Calculated properties

Within HSE, C4H12O3Si in P2_1/c is found to have a calculated energy gap of 6.66 eV.
C13H10O3 in P-1 was studied in r²SCAN+rVV10, where its calculated energy gap equals 3.06 eV.
Within HSE, Rb3LiNp2Se6 in C2/m is found to have a calculated energy gap of 2.30 eV.
Ra2NBr in R-3m was studied in r²SCAN+rVV10, where its calculated energy gap equals 1.05 eV.
Within GW (G0W0 from r²SCAN), Sr2Nb2O7 in Cmcm is found to have a calculated energy gap of 4.20 eV. In experiments on Sr2Nb2O7 (layered perovskite, Cmc21), the band gap is 3.9 eV.
Tl3La2BiS6 in C2/m was studied in r²SCAN+rVV10, where its calculated energy gap equals 1.51 eV.
Within r²SCAN, CePuVN4 in P-1 is found to have a calculated energy gap of 0.00 eV.
CrCoSi in Pnma was studied in HSE, where its calculated energy gap equals 0.56 eV.